DFT results

Compound; Space group; Case; Functional; Remark; Result
AlCa₆O₂Pb; Fm3̄m; -; r2SCAN; -; "density ρ 3.738 g/cm^3; nearest-neighbor distance averaged over all atoms 2.614 Å; a 9.656 Å; average bond length from Al to its 12 closest atoms 3.414 Å; average bond length from Pb to its 12 closest atoms 3.414 Å"
Mg4Ag3PtSb4; P-43m; -; r²SCAN-L; -; V/N 22.6 Å3/atom
Au₂GeHgTe₄; I4̄2m; -; r2SCAN; -; "density ρ 7.714 g/cm^3; nearest-neighbor distance averaged over all atoms 2.700 Å; a 6.394 Å; unit-cell parameter c 12.40 Å; avg. NN distance at the Au site (4 neighbors) 2.719 Å"
AlB₂GaP₄; Cm; -; r2SCAN; -; V/N 15.7 Å3/atom
InO₂Ti₄Zn; P6̄m2; -2.4% biaxial strain in the (10-10) plane; r²SCAN+D3(BJ)-ATM+SOC; -; "D(E) averaged from about 0.2 eV below to about 0.2 eV above EF 0.625 states/eV per atom; E(ε) − E(0) 13.36 meV atom⁻¹; average in-plane stress (σxx + σyy)/2 (tensile > 0) -6.872 GPa"
Ag₂PbTe₄Zn; I4̄; -; PBEsol; -; minimum optical phonon frequency ω_min at the Γ point (imaginary modes negative) 31.01 1/cm
Al₃InMg₂O₈; R3̄m; -; r²SCAN+D3(BJ)-ATM; doubtful: it includes the strain energy of another functional's geometry; enthalpy of formation -2.96 eV/atom
BaC₂Fe₂; I4/mmm; -; MACE-MPA-0 (machine-learned potential); -; "C44 23.90 GPa; Poisson's ratio (Voigt–Reuss–Hill average) 0.294; longitudinal sound velocity vl (polycrystalline) 5.435 km s⁻¹; polycrystalline shear wave velocity 2.937 km s⁻¹; Debye temperature ΘD from the average sound velocity 401.6 K"
Br₆MoNa₂; R3̄; -4.5% uniaxial strain along [11-20]; r2SCAN; -; "D(E) averaged from about 0.2 eV below to about 0.2 eV above EF 0.394 states/eV per atom; spin polarization near the Fermi level 100 %; largest on-site spin moment 1.684 μ_B"
CInZr₂; R3m; -; r2SCAN; -; V/N 18.4 Å3/atom
ferroelectric LiNbO3; R3c; -; PBEsol+DMFT; -; "largest persistent d-electron local moment in the paramagnet 0.048 μ_B; largest unscreened (instantaneous) d-shell local moment 1.359 μ_B"
CaPtSiGe2; I4mm; -; HISS; -; V/N 18.7 Å3/atom